r2SCAN run on Hf26N35 (C2/m, #12) finished: density = 10.54 g/cm³, energy above competing phases = 56 meV/atom, cohesive energy = 7.27 eV/atom, states at Fermi level = 0.19 per eV per atom
r2SCAN+rVV10 run on Ca7Si2As2 (Fd-3m, #227) finished: net moment = 0.00 μB/atom
HSE06 run on LiMgNiZn3 (C2, #5) finished: energy of formation = -0.21 eV/atom
r2SCAN run on Tc3N (P6_322, #182), (11-21) surface plane finished: adsorption energy of whole N2 in r2SCAN = -0.97 eV
r2SCAN run on CsNb3O7 (Pnma, #62) finished: energy of formation = -2.71 eV/atom
r2SCAN run on MgZn2As2 (P4_2/nmc, #137) finished: energy of formation = -0.39 eV/atom
r2SCAN run on Mg4Rh7As6 (Im-3m) finished: density = 7.96 g/cm³, energy above competing phases = -72 meV/atom, cohesive energy = 4.36 eV/atom, states at Fermi level = 0.33 per eV per atom
r2SCAN run on Ir3Be2Si (P-3m1, #164) finished: volume = 11.5 Å³/atom
r2SCAN run on Na8TiAs4 (Fd-3m, #227) finished: energy of formation = -0.69 eV/atom
r2SCAN run on Y2Zn4HfO4S5 (P-4m2, #115), (100) surface plane finished: surface energy = 1.03 J/m2
r2SCAN+rVV10 run on Ba2Sc2SnSb (P4/nmm, #129) finished: density = 5.05 g/cm³, energy above competing phases = 71 meV/atom, cohesive energy = 4.04 eV/atom, states at Fermi level = 0.60 per eV per atom
PBEsol run on Zr12Pb5C8 (P6_3/mmc, #194) finished: volume = 16.8 Å³/atom
r2SCAN run on Cs2BeSiTe2Se2 (C2, #5) finished: bulk modulus = 13 GPa
r2SCAN run on Pd3Hg7 (P2_1/m, #11) finished: energy of formation = -0.15 eV/atom
r2SCAN run on Sr3As2S6 (R3c) finished: density-of-states mass of the electrons = 3.32 mₑ, density-of-states mass of the holes = 2.69 mₑ, electrons' least distance to the next band, among the states near their edge = 0.05 eV, electron mass in the lightest direction = 1.68 mₑ, electron mass in the heaviest direction = 1.89 mₑ, distance from the electrons' edge to the other spin's = 0.00 eV
r2SCAN run on yttrium oxyorthogermanate (Y2GeO5) (C2/c, #15) (remark: or more) finished: hole mass in the heaviest direction = 50 mₑ
r2SCAN run on FeNi4Pt4Au2 (R-3m, #166) (remark: the magnetic order is undecided) finished: largest atomic moment = 3.22 μB, magnetisation = 0.57 T, size of the spin polarisation at Fermi level = 55 %, lead of parallel spins over the best other order = 3 meV per magnetic atom
r2SCAN run on BiAl3Te6 (P-31c, #163) finished: net moment = 0.00 μB/atom
HSEsol run on Cu12Hg5InSn5BTe24 (P1) finished: net moment = 0.00 μB/atom
r2SCAN+U run on double perovskite Ba2NiMoO6 finished: density = 6.64 g/cm³, energy above competing phases = -23 meV/atom
r2SCAN run on ThIr (Cmcm) finished: energy of formation = -1.09 eV/atom
r2SCAN run on KBa2Pt8 (P3m1, #156), (10-12) surface plane finished: surface energy = 1.02 J/m2
r2SCAN+rVV10 run on In4AsP3 (Amm2, #38) finished: theoretical band gap = 0.77 eV
r2SCAN run on W2NiPt3 (C2/m) (remark: the magnetic order is undecided) finished: largest atomic moment = 0.36 μB, magnetisation = 0.08 T, size of the spin polarisation at Fermi level = 3 %, lead of parallel spins over the best other order = 0.0 meV per magnetic atom